First-principles data

N-covered Cu(110) at a coverage of 2.8 N atoms/nm², starting from the clean surface, reaction 1/2 N2(g) → N(surface), 0.72 nm² surface cell; RPBE//r2SCAN+rVV10 (remark: r2SCAN+rVV10 missed its lab check); mean energy change of the reaction on going from zero to this coverage 1.32 eV; mean reaction energy between 1.4 nm⁻² and this coverage 1.33 eV
TiN(111), with a full layer of O in the places of the next N, after adsorbing 19.4 F per nm², reaction 1/2 F2(g) → F(surface), 0.93 nm² surface cell; r2SCAN+rVV10 (remark: not checked against measurements; a rebuilt layer, which a real surface needn't reach); mean energy change of the reaction on going from zero to this coverage -3.61 eV; mean reaction energy between 12.9 nm⁻² and this coverage -3.43 eV
S-covered Al(110) at a coverage of 4.4 S atoms/nm², starting from the clean surface, reaction 1/2 S2(g) → S(surface), 0.90 nm² surface cell; rev-vdW-DF2//r2SCAN+rVV10 (remark: r2SCAN+rVV10 missed its lab check; a rebuilt layer, which a real surface needn't reach); mean energy change of the reaction on going from zero to this coverage -2.58 eV; mean reaction energy between 2.2 nm⁻² and this coverage -2.73 eV
AlN(10-10), starting from the clean surface, with 6.5 N per nm² each exchanged for 3 F, reaction N(surface) + 3/2 F2(g) → 3 F(surface) + 1/2 N2(g), 0.93 nm² surface cell; RPBE//r2SCAN+rVV10 (remark: not checked against measurements; a rebuilt layer, which a real surface needn't reach); mean energy change of the reaction on going from zero to this coverage -11.58 eV
O-covered Ru(10-10) at a coverage of 17.4 O atoms/nm², starting from the clean surface, reaction H2O(g) → O(surface) + H2(g), 0.92 nm² surface cell; RPBE//r2SCAN+rVV10 (remark: r2SCAN+rVV10 missed its lab check; a rebuilt layer, which a real surface needn't reach; r2SCAN+rVV10's magnetism here may be an artefact); mean energy change of the reaction on going from zero to this coverage 0.78 eV
Cl adsorbed on clean InP(110), coverage 5.4 nm⁻², reaction 1/2 Cl2(g) → Cl(surface), 1.47 nm² surface cell; RPBE//r2SCAN+rVV10 (remark: r2SCAN+rVV10 missed its lab check on metals; a rebuilt layer, which a real surface needn't reach); mean energy change of the reaction on going from zero to this coverage -1.51 eV; mean reaction energy between 4.1 nm⁻² and this coverage -1.31 eV
initially bare Si0.5Ge0.5(100), with buckled dimers (p(2×2)), after adsorbing 3.3 F per nm², reaction F(g) → F(surface), 1.23 nm² surface cell; rev-vdW-DF2//r2SCAN+rVV10 (remark: r2SCAN+rVV10 missed its lab check on metals; one random arrangement of the alloy); mean energy change of the reaction on going from zero to this coverage -5.57 eV
α-cristobalite SiO₂(101) with 4.9 single silanols per nm², after replacing 2.5 OH per nm² by F, reaction OH(surface) + 1/2 F2(g) → F(surface) + 1/2 O2(g) + 1/2 H2(g), 1.63 nm² surface cell; HSE06//r2SCAN+rVV10 (remark: not checked against measurements); mean energy change of the reaction on going from zero to this coverage -0.67 eV
initially bare NiAl(110), after adsorbing 17.3 Cl per nm², reaction Cl(g) → Cl(surface), 0.92 nm² cell; RPBE//r2SCAN+rVV10 (remark: r2SCAN+rVV10 missed its lab check; a rebuilt layer, which a real surface needn't reach); mean energy change of the reaction on going from zero to this coverage -2.70 eV
Si(110), with one H on each top Si atom, after replacing 9.6 H per nm² by F, reaction H(surface) + HF(g) → F(surface) + H2(g), 1.25 nm² cell; RPBE//r2SCAN+rVV10 (remark: r2SCAN+rVV10 missed its lab check on metals); mean energy change of the reaction on going from zero to this coverage -0.76 eV; mean reaction energy between 7.2 nm⁻² and this coverage -0.67 eV
Ir(111), with a quarter layer of O in fcc hollows (2×2), after adsorbing 7.9 Cl per nm², reaction HCl(g) → Cl(surface) + 1/2 H2(g), 1.02 nm² surface cell; RPBE//r2SCAN+rVV10 (remark: r2SCAN+rVV10 missed its lab check); mean energy change of the reaction on going from zero to this coverage 0.34 eV
rearranged surface-fluorinated wz-ZnO(10-10) slab bearing F, with a further 2 F substituted for each of 4.5 O atoms per nm², reaction O(surface) + F2(g) → 2 F(surface) + 1/2 O2(g), 1.34 nm² surface cell; r2SCAN+rVV10 (remark: not checked against measurements; a rebuilt layer, which a real surface needn't reach); mean energy change of the reaction on going from zero to this coverage -4.65 eV
hydroxylated anatase TiO₂(001), with 4.7 terminal OH per nm², after replacing 3.1 OH per nm² by Cl, reaction OH(surface) + HCl(g) → Cl(surface) + H2O(g), 1.28 nm² surface cell; HSE06//r2SCAN+rVV10 (remark: not checked against measurements); mean energy change of the reaction on going from zero to this coverage 0.01 eV; mean reaction energy between 1.6 nm⁻² and this coverage 0.06 eV
initially bare Mo(100), after adsorbing 2.5 N per nm², reaction NH3(g) → N(surface) + 3/2 H2(g), 0.79 nm² cell; RPBE//r2SCAN+rVV10 (remark: r2SCAN+rVV10 missed its lab check; r2SCAN+rVV10's magnetism here may be an artefact); mean energy change of the reaction on going from zero to this coverage -1.24 eV
rearranged hydroxyl-terminated (OH) hexagonal La₂O₃(0001) slab in which Br atoms replace 5.0 OH groups per nm², reaction OH(surface) + 1/2 Br2(g) → Br(surface) + 1/2 O2(g) + 1/2 H2(g), 1.20 nm² surface cell; HSE06//r2SCAN+rVV10 (remark: not checked against measurements; a rebuilt layer, which a real surface needn't reach); mean energy change of the reaction on going from zero to this coverage 1.19 eV
Br-covered Pt(111) at a coverage of 3.7 Br atoms/nm², starting from the clean surface, reaction 1/2 Br2(g) → Br(surface), 0.80 nm² surface cell; r2SCAN+rVV10 (remark: this method missed its lab check; r2SCAN+rVV10's magnetism here may be an artefact); mean energy change of the reaction on going from zero to this coverage -1.68 eV; mean reaction energy between 1.2 nm⁻² and this coverage -1.64 eV